Q: What does HSEsol give for CdZnP4 (space group Pc)?
A: The computed smallest valence-to-conduction band separation at the same k-point is 2.10 eV and the crystallographic density D_x is 3.92 g/cm3.

Q: What does r2SCAN meta-GGA give for rutile HfO2 (space group P42/mnm)?
A: The ion-clamped dielectric constant (r²SCAN) is 4.37.
Experimentally, HfO2 (phase not stated) has an electronic permittivity of 4 (from refractive index squared).

Q: What does r2SCAN meta-GGA give for CuAl4O8H3 (space group R-3m)?
A: The shear modulus is 84 GPa and the modulus of elasticity is 218 GPa.

Task: estimate the r2SCAN+rVV10 result for Rb3Cu5Se5(100) surface (space group C2221, #20).
Answer: γ_surf 0.25 J m-2

Q: What does r2SCAN meta-GGA give for ordered Mg0.25Cd0.5Zn0.25As (space group P21, #4) (temperature: 300)?
A: The maximum directional lattice thermal conductivity at 300 K from the Boltzmann transport equation with r2SCAN is 1.75 W/(m·K), the mean κ_lat at 300 K with no phonon–isotope scattering (r2SCAN phonon BTE) is 1.53 W/(m·K), the four-phonon (4ph) share of scattering among the phonons responsible for heat transport at 300 K from the Peierls–Boltzmann equation in r2SCAN is 9.6 %, the phonon mean free path at which the normalized cumulative κ_L reaches 0.5 (BTE with r2SCAN, T = 300 K) is 75.2 nm, the phononic thermal conductivity κ_ph parallel to the crystallographic a axis at 300 K from the BTE at the r2SCAN level is 1.34 W/(m·K) and the κ_L along b at 300 K (r2SCAN, phonon BTE) is 1.52 W/(m·K).

Q: What does HSE06+D3 give for Cu2CdGeTe2Se2 (space group C2, #5)?
A: The computed energy band gap is 0.95 eV.

Q: What does r2SCAN meta-GGA give for Gd2Si2O7 (space group C2/m) (remark: without LO-TO splitting)?
A: The highest phonon wavenumber at q = 0 (without LO–TO splitting) is 1064 1/cm.

Q: What does r2SCAN meta-GGA give for Al2SeO6 (space group Pnnm, #58) (temperature: 300)?
A: The maximum directional lattice thermal conductivity at 300 K from the Boltzmann transport equation with r2SCAN is 30.24 W/(m·K), the mean κ_lat at 300 K with no phonon–isotope scattering (r2SCAN phonon BTE) is 27.65 W/(m·K), the four-phonon (4ph) share of scattering among the phonons responsible for heat transport at 300 K from the Peierls–Boltzmann equation in r2SCAN is 1.7 %, the phonon mean free path at which the normalized cumulative κ_L reaches 0.5 (BTE with r2SCAN, T = 300 K) is 70.1 nm, the phononic thermal conductivity κ_ph parallel to the crystallographic a axis at 300 K from the BTE at the r2SCAN level is 22.65 W/(m·K) and the κ_L along b at 300 K (r2SCAN, phonon BTE) is 30.24 W/(m·K).

Q: What does r2SCAN meta-GGA give for Lu2CrTh3O12 (space group Cm)?
A: The volume is 13.9 Å3/atom.

Task: estimate the r2SCAN meta-GGA result for RbMo2O4 (space group P1, #1).
Answer: crystallographic density D_x 5.73 g/cm3, decomposition energy (negative if stable) -9 meV atom⁻¹ and cohesive energy (E_coh) 5.39 eV per atom

Task: estimate the r2SCAN meta-GGA result for NbGe2 (space group P6222, #180).
Answer: magnetic moment per atom 0.00 Bohr magnetons per atom

Task: estimate the r2SCAN+rVV10 result for Cu4S5 (space group R3m, #160).
Answer: computed energy band gap 0.00 eV